{"formula": "α-cristobalite SiO2(101) surface with 4.9 single silanol groups per nm²", "case": "C atom (in C7H5O2Ru; bonded to O and Ru; one of 2 alike) of the adsorbed product of the step O-H* + RuCpEt(CO)2 → O-Ru(C5H5)(CO)2* + C2H6, adsorption density 0.61 nm⁻²", "xc": "r2SCAN ΔSCF on r2SCAN+rVV10 geometries", "remark": "not checked against measurements; the product may have lower forms", "core-level C 1s binding-energy shift (relative to C bonded to O and Ru in gaseous RuCpEt(CO)2) [eV]": 0.83, "initial-state part of the C 1s shift (relative to C bonded to O and Ru in gaseous RuCpEt(CO)2) [eV]": 1.32, "final-state (screening) part of the C 1s shift (relative to C bonded to O and Ru in gaseous RuCpEt(CO)2) [eV]": -0.49}